Calculated properties

Compound; System; Functional; Mean in-plane stiffness (2D Young's modulus) [N/m]
AlBP₂; freestanding sheet; PBEsol; 82.21
Bi₂S₃; freestanding sheet; LDA; 70.68
WMoTe4; sheet; rev-vdW-DF2; 84.31
BN; sheet; RPBE; 270.8
MoTe2; sheet; r2SCAN; 81.92
MoSe₂; freestanding sheet; PET-MAD-S 1.6 (machine-learned potential); 98.58
HfSSe; freestanding sheet; PBEsol; 75.29
InCl3; sheet; PBEsol; 17.51